Computed values

Crystal & Symmetry & Case & Functional & Result \\
\hline
MgAuGa4 & I4/mcm & wavelength: 633, thickness: 10 & PBEsol & least plasma energy over polarisations 4.06 eV; reflectance at 633 nm 75 %; plasmonic quality −ε1/ε2 at 633 nm 0.53; lightness L* 89; redness a* 0.00; yellowness b* 0.00 \\
CaTe3 & Im-3m & - & r2SCAN & least plasma energy over polarisations 7.39 eV; share of sunlight that a flat surface absorbs 14 %; plasmonic quality −ε1/ε2 at 633 nm 10.54; reflectance at 633 nm 95 %; transmittance of daylight through a film 10 nm thick 80 % \\
AlIr$_2$Lu$_2$ & Immm & wavelength: 633, thickness: 10 & r2SCAN+rVV10 & least plasma energy over polarisations 2.86 eV; ratio of the second-greatest to the greatest of the three principal plasma energies 0.55; reflectance at 633 nm 50 %; plasmonic quality −ε1/ε2 at 633 nm 0.00; lightness L* 73; redness a* 2 \\
BaPd2Al2 & I4/mmm & wavelength: 633, thickness: 10 & PBEsol & least plasma energy over polarisations 3.53 eV; reflectance at 633 nm 75 %; plasmonic quality −ε1/ε2 at 633 nm 1.31; lightness L* 87; redness a* -5; yellowness b* 20 \\
Y2SbO2 & I4/mmm & - & r2SCAN+rVV10 & least plasma energy over polarisations 0.33 eV; share of sunlight that a flat surface absorbs 46 %; plasmonic quality −ε1/ε2 at 633 nm 0.00; reflectance at 633 nm 64 %; transmittance of daylight through a film 10 nm thick 96 %; contrast of the reflectance between polarisations at 633 nm 65 points \\
Pd$_2$SrAs$_2$ & I4/mmm & - & r2SCAN & least plasma energy over polarisations 4.38 eV; share of sunlight that a flat surface absorbs 48 %; plasmonic quality −ε1/ε2 at 633 nm 0.09; reflectance at 633 nm 51 %; transmittance of daylight through a film 10 nm thick 44 % \\
TlY2O2 & I4/mmm & - & r2SCAN & least plasma energy over polarisations 0.73 eV; share of sunlight that a flat surface absorbs 44 %; transmittance of daylight through a film 200 nm thick 41 %; ratio of the second-greatest to the greatest of the three principal plasma energies 1 \\
HgNaI & Cmcm & - & r2SCAN+rVV10 & least plasma energy over polarisations 0.01 eV; share of sunlight that a flat surface absorbs 68 %; plasmonic quality −ε1/ε2 at 633 nm 0.00; reflectance at 633 nm 32 %; contrast of the reflectance between polarisations at 633 nm 16 points; transmittance of daylight through a film 10 nm thick 41 % \\
MgNi3Si7 & R-3c & wavelength: 350, thickness: 10 & PBEsol & least plasma energy over polarisations 3.39 eV; ratio of the second-greatest to the greatest of the three principal plasma energies 1; reflectance at 350 nm 59 %; plasmonic quality −ε1/ε2 at 350 nm 0.28; lightness L* 83; redness a* -1 \\
CsCu12Se12 & Fmmm & - & r2SCAN+rVV10 & least plasma energy over polarisations 0.55 eV; share of sunlight that a flat surface absorbs 49 %; plasmonic quality −ε1/ε2 at 633 nm 0.86; reflectance at 633 nm 53 %; transmittance of daylight through a film 10 nm thick 88 %; contrast of the reflectance between polarisations at 633 nm 73 points \\
Th$_2$BaC$_6$ & C2/m & - & r2SCAN & least plasma energy over polarisations 3.51 eV; share of sunlight that a flat surface absorbs 41 %; plasmonic quality −ε1/ε2 at 633 nm 1.32; reflectance at 633 nm 68 %; transmittance of daylight through a film 10 nm thick 69 % \\
ZrF$_3$ & P6$_3$/mcm & - & r2SCAN & least plasma energy over polarisations 0.08 eV; share of sunlight that a flat surface absorbs 66 %; plasmonic quality −ε1/ε2 at 633 nm 3.84; reflectance at 633 nm 35 %; contrast of the reflectance between polarisations at 633 nm 91 points \\
Ga$_6$Ti$_2$SiC & R$\bar{3}$m & wavelength: 532, thickness: 10 & PBEsol & least plasma energy over polarisations 2.89 eV; reflectance at 532 nm 82 %; plasmonic quality −ε1/ε2 at 532 nm 1.35; lightness L* 94; redness a* 3; yellowness b* 0.00 \\
Heusler AlZrCu$_2$ & - & wavelength: 633, thickness: 10 & PBE & least plasma energy over polarisations 5.24 eV; energy of the lowest plasmon 14.89 eV; photon energy at which transitions between bands give an ε2 of 1 0.46 eV; reflectance at 633 nm 48 %; plasmonic quality −ε1/ε2 at 633 nm 0.00; lightness L* 71 \\
GaCsAs & P$\bar{6}$m2 & - & r2SCAN & least plasma energy over polarisations 1.34 eV; share of sunlight that a flat surface absorbs 63 %; plasmonic quality −ε1/ε2 at 555 nm 0.00; reflectance at 555 nm 16 %; transmittance of daylight through a film 10 nm thick 65 %; contrast of the reflectance between polarisations at 555 nm 1 points \\
BaGe5 & P6/mmm & wavelength: 800, thickness: 10 & PBEsol & least plasma energy over polarisations 2.95 eV; reflectance at 800 nm 73 %; plasmonic quality −ε1/ε2 at 800 nm 1.27; lightness L* 88; redness a* 1; yellowness b* 1 \\